First-principles data

| Formula | Symmetry | System | Functional | Remark | Result |
|---|---|---|---|---|---|
| AuSn | #194 | cleavage on the (10-10) plane, NiAs-type structure, cleaved across a 1.26 Å interplanar gap, Sn-terminated on both faces | DFT (r2SCAN) | - | bonds cut per unit area of the cleavage plane 16.4 per nm²; longitudinal elastic constant normal to the plane 108 GPa |
| adsorbate-free W(110) | - | Cl atom (bonded to 3 W of the surface; one of 3 alike) of reacted WOCl4 (split into ClOW (on W) and 3 × Cl (on W)), adsorbate coverage of 0.88 per nm² | PBEsol ΔSCF on r2SCAN+rVV10 geometries | its lab check passed, but had no case like this; other products may be lower | Cl 2p3/2 core-level binding energy (CLBE, Fermi-level reference, aligned to one measured peak) 199.61 eV |
| 4H-SiC (P63mc) doped with sulfur to 1.3×10²¹ cm⁻³ (2.78% of the carbon sites) | - | neutral dopants in a periodic supercell, hexagonal site with 4 Si neighbours, lattice fixed at the undoped host's r2SCAN values, site symmetry m, without spin-orbit coupling | LAK on r2SCAN geometries | not checked against measurements; another form is close in energy, and other methods may prefer it | VBM shift upon doping, with host-core alignment -0.062 eV; VBM spectral weight 97 %; S share of the VB edge 2.9 % |
| bixbyite In2O3 | - | Al_In-Mo_In complex, charge +1, spin 1, on the In site with 6 O at a mean 2.18 Å and the In site with 6 O at a mean 2.19 Å, about C1 symmetry, nucleus: In with 6 O at 2.16 to 2.28 Å, 3.38 Å from the atom with the most spin | DD-PBE0 on HSE06 geometries | the isotropic part lacks core polarization | Fermi contact hyperfine parameter a of ¹¹⁵In 118 MHz; ¹¹⁵In dipolar hyperfine coupling T (A∥ = A_iso + 2T) 1.78 MHz |
| uncovered TiN(100) substrate | - | one impact of a neutral 50 eV Ar atom, incident at 55° from the normal, on a line that passes 1.00 Å from N at the top and 0.68 Å from Ti 0.2 Å below the top, slab at 0 K, depths below the host's highest atom, negative above it | r2SCAN molecular dynamics | one trajectory, not a mean | increase in potential energy at t = 26 fs 3.32 eV; increase in potential energy at t = 30.5 fs 8.58 eV; increase in potential energy at t = 44.7 fs 18.30 eV; increase in potential energy at t = 59.2 fs 12.73 eV; increase in potential energy at t = 76.9 fs 15.00 eV; increase in potential energy at t = 94.6 fs 13.38 eV |
| GaAlSb2 | #115 | Cd_Al, ordered phase of the alloy, optimal growth conditions for incorporation, chemical potentials of 0 eV (Cd) and -0.32 eV (Al) relative to their elemental references | r2SCAN+rVV10 with HSE06 band edges + a hydrogenic model with r2SCAN's band mass | not checked against measurements | ΔEf(q = 0) with the Fermi energy at the VBM 0.86 eV |
| gaseous Mg(EtCp)(NH2) | - | name: amido(ethylcyclopentadienyl)magnesium | binary-encounter-Bethe (BEB) theory on Hartree-Fock orbitals with an ωB97M-V threshold | not checked against measurements | electron-impact TICS at 10 eV 0.746 Å²; electron-impact TICS at 12 eV 1.87 Å²; electron-impact TICS at 15 eV 3.80 Å²; electron-impact TICS at 20 eV 8.21 Å²; electron-impact TICS at 30 eV 14.7 Å²; electron-impact TICS at 50 eV 20.0 Å² |
| gaseous Nb(CF3)Cl4 | - | name: tetrachloro(trifluoromethyl)niobium | binary-encounter-Bethe (BEB) theory on Hartree-Fock orbitals with an ωB97M-V threshold | not checked against measurements | electron-impact ionisation rate coefficient for Maxwellian electrons at kT = 2 eV 1.6e-16 m³/s; electron-impact ionisation rate coefficient for Maxwellian electrons at kT = 3 eV 1.9e-15 m³/s; electron-impact ionisation rate coefficient for Maxwellian electrons at kT = 5 eV 1.6e-14 m³/s; electron-impact ionisation rate coefficient for Maxwellian electrons at kT = 10 eV 1e-13 m³/s |
| MgO | - | Fe_i, at the global minimum of its migration energy profile | hybrid DFT (HSE06) | a rival form or path lies close; not checked against measurements | charge-state +2 relaxation volume, Fermi level pinned to the valence band edge 25.3 Å^3; relaxation volume at charge +2, Fermi level at the bottom of the conduction band 45.9 Å^3 |
| reaction of SiH3N(CH3)2 with H2O2 to form SiH3OOH and HN(CH3)2 in the gas phase | - | - | ωB97X-D3(BJ) | - | r(Si–N) of the reacting bond in the first reactant 1.72 Å; first-reactant Mayer bond order for the Si–N bond that undergoes reaction 1.11; q_Hirshfeld(Si) in the first reactant 0.34 e; separation between the H and O atoms of the second reactant's reacting bond 0.97 Å; H–O Mayer bond order in the second reactant (reacting bond) 0.98 |
| AlSb | #216 | O on Sb's site at the Sb core of the 90° Shockley partial, Burgers vector 1/6⟨112⟩, line along ⟨110⟩, glide plane (111), core structure: glide set, with the double-period reconstruction, one defect per 17.5 Å of line | DFT (r2SCAN) | not checked against measurements | (+1/-1) transition level above the bulk valence band maximum for the defect in bulk material 0.53 eV |
| GaAs | - | Au_Ga, N↑ − N↓ equivalent to 1 μB at q = -1 and 0 μB at q = -2 | DFT (r2SCAN) | such barriers missed their lab check, and real ones can be far lower | classical electron-capture energy barrier from the crossing of the configuration-coordinate curves, initial charge -1 0.14 eV; Marcus-theory energy barrier to electron capture, initial charge -1 0.15 eV; Marcus hole-capture barrier, q = -2 0.68 eV |
| silicon vacancy close to the interface between a SiO2 overlayer and 4H-SiC(1-100) | - | 5.6 Å into the 4H-SiC from interface 2, at a site bonded to 4 C, Fermi level at the VBM of 4H-SiC, against Si | hybrid DFT (HSE06) | one site in one model; the defect moves or rebonds away from this site; not checked against measurements | E_form(q = +2) 4.03 eV; E_form(q = +1) 5.31 eV; E_form(q = 0) 7.40 eV |
| O-vacancy defect near the interface of an amorphous HfO2 film on amorphous SiO2 | - | 1.3 Å into the amorphous HfO2 from interface 2, total charge 0, reaction: the O vacancy + H2 → 2 H on its cations | DFT (r2SCAN) | one path at one site in one model; not checked against measurements | energy of the initial state with respect to the neutral site plus free H2 1.39 eV; TS energy referenced to the separated reactants, neutral site and gas-phase H2 1.49 eV; formation energy of the final state from the neutral site and gas-phase H2 -0.81 eV |
| amorphous SiO2 with 4.1 OH per nm² | - | band of the O-H stretch of hydrogen-bonded OH bonded to Si (the lower in wavenumber of 2 such; one mode per cell) at the reacting site before the step O-H* + SiMe3(NC4H8) → O-SiMe2(NC4H8)* + CH4, 1.5 nm² cell | r2SCAN+rVV10 | one small patch, and a learned potential made the glass | average length of the stretching bonds 0.973 Å; Cartesian spring constant between the bonded atoms along the internuclear axis 42.7 eV/Å²; dHB(H···O) 1.70 Å |
| gaseous PtCpMe3 | - | name: (cyclopentadienyl)trimethylplatinum | binary-encounter-Bethe (BEB) theory on G0W0 levels//ωB97X-D3(BJ) | not checked against measurements | electron-impact TICS at 70 eV 30.1 Å²; electron-impact TICS at 100 eV 29.0 Å²; electron-impact TICS at 200 eV 22.8 Å²; electron-impact TICS at 500 eV 13.3 Å²; electron-impact TICS at 1000 eV 8.05 Å² |
| argutite (GeO2) | - | Al_Ge-Ga_Ge complex, charge -1, spin 1/2, about Cs symmetry, nucleus: Ga with 6 O at 1.89 to 2.05 Å, part of the defect, 2.05 Å from the atom with the most spin | PBEsol on HSE06 geometries | the isotropic part lacks core polarization | isotropic hyperfine parameter a(⁶⁹Ga) -35.9 MHz; Ga-69 dipolar hyperfine constant A_dip (A∥ = A_iso + 2A_dip) -0.46 MHz |
| amorphous Ga-Zn mixed oxide with a molar Ga-to-Zn ratio of 5:1 | - | O atom (bonded to 4 Ga; 2.90 Å from the defect) at an O vacancy (charge 0; the missing O was bonded to 3 Ga; nearest metals Ga at 1.5 Å, Ga at 1.6 Å, Ga at 2.8 Å, Ga at 3.1 Å and Ga at 3.7 Å) | LAK on r2SCAN geometries | such values missed their lab check; a learned potential made the glass | ¹⁷O quadrupolar coupling constant C_Q 2.30 MHz |
| amorphous In-Zn mixed oxide with a molar In-to-Zn ratio of 1:5 | - | Zn atom (bonded to 4 O; 2.50 Å from the defect) at interstitial H (charge +1; as a hydroxyl; nearest metals Zn at 2.4 Å, Zn at 2.4 Å, Zn at 2.5 Å, Zn at 2.6 Å and Zn at 2.7 Å) | HSE06 on r2SCAN geometries | such values missed their lab check; a learned potential made the glass; includes a lasting rearrangement of the glass | ⁶⁷Zn C_Q -17.3 MHz |
| CH3OH* → CH2OH* + H* on Mo(110) already carrying 10.7 × 10¹⁴ O adatoms/cm² | - | supercell area of 1.12 nm² | RPBE//rev-vdW-DF2 | the layer rearranges into a lower form than its reference; the layer has a lower arrangement that the search missed | reverse barrier referenced to the products adsorbed separately 1.00 eV |
| Ta cluster of 3 atoms on β-Si3N4(10-10) carrying 4.5 NH2/nm² and 4.5 NH/nm² | - | best structure from the search, no reaction with the substrate | rev-vdW-DF2 | the same calculation in r2SCAN+rVV10 missed its lab check; may include a change of the surface itself; rests on an intact structure that is metastable against reacting with the surface; the flat form isn't level | single-atom removal energy, referenced to an isolated adatom on the surface 4.88 eV |
| SiCl4 adsorbed on Si-terminated C54-TiSi2(111) precovered with 1.7 C6H6 per nm² | - | 1.82 nm² cell | rev-vdW-DF2 | - | d_max(Cl-Si) within the adsorbate 2.04 Å |
| amorphous In-Zn oxide (In:Zn = 5:1) | - | O atom (bonded to 3 In and 1 Zn; 3.37 Å from the defect) at an O vacancy (charge 0; the missing O was bonded to 2 In and 2 Zn; nearest metals In at 1.6 Å, Zn at 1.9 Å, In at 2.2 Å, Zn at 2.7 Å and In at 3.8 Å) | LAK on r2SCAN geometries | such values missed their lab check; a learned potential made the glass; it may ionize in a larger cell; the sign means little, as η is near 1 | ¹⁷O quadrupolar coupling constant C_Q 2.72 MHz |
| CuCp adsorbed on Al/Cu-terminated η2-CuAl(001) (axes b < c < a) | - | - | rev-vdW-DF2 | this method missed its lab check | E_form (ref. Cu(s), CH4(g), H2(g)) 5.27 eV |